First-principles data

formula  space group  method  DOS(E<sub>F</sub>) [per eV per atom]
Ba<sub>2</sub>Ag<sub>3</sub>BiSb<sub>4</sub>  P-4m2  r2SCAN+rVV10  0.19
HfTi2Ni2Pd2As4  Pm  r2SCAN  0.13
Eu<sub>4</sub>Cd<sub>2</sub>TlPb  P4/mmm  r2SCAN  0.57
Ca<sub>3</sub>Fe<sub>5</sub>Sn<sub>3</sub>O<sub>16</sub>  Pm  r2SCAN+U  0.056
V<sub>2</sub>Co<sub>3</sub>Rh<sub>3</sub>  Pmmm  r2SCAN  0.63
TaCoNiGa  F-43m  r2SCAN  0.44
NbSe<sub>2</sub>  R-3m  r2SCAN+rVV10  0.64
BaAg<sub>6</sub>Si<sub>2</sub>  P4/mmm  r2SCAN  0.27
SrScGa<sub>2</sub>Al<sub>2</sub>  P-3m1  r2SCAN  0.52
Sr<sub>2</sub>Cu<sub>3</sub>ZnGa<sub>4</sub>  P-4m2  r2SCAN  0.44
Sr2InAl7  P-4m2  r2SCAN  0.20
Mg<sub>2</sub>Pt<sub>4</sub>CuSi<sub>3</sub>  P-4m2  r2SCAN  0.30
EuPt<sub>4</sub>Ag  F-43m  r2SCAN  0.94
MgAgZn  Immm  r2SCAN  0.28
Zr<sub>2</sub>Nb<sub>3</sub>Ru  P6<sub>3</sub>/mmc  r2SCAN  0.60
NbRuSn  P-62m  r2SCAN  0.39
Sc12C5S  C2/m  r2SCAN  0.42
VMoRh<sub>6</sub>  P4/mmm  r2SCAN  0.61
NiTiTe<sub>2</sub>  Pmna  r2SCAN+rVV10  0.23
SrCoCuGe<sub>2</sub>  I-4m2  r2SCAN  0.47
Mg<sub>3</sub>Ir  P6<sub>3</sub>cm  r2SCAN  0.34
Heusler Ir<sub>2</sub>MnAl  Fm-3m  r2SCAN  0.44
Sc<sub>2</sub>NbRu<sub>5</sub>B<sub>2</sub>  P4/mbm  r2SCAN  0.61
Cs<sub>2</sub>MnI<sub>5</sub>  P4/mmm  r2SCAN+U+rVV10  0.34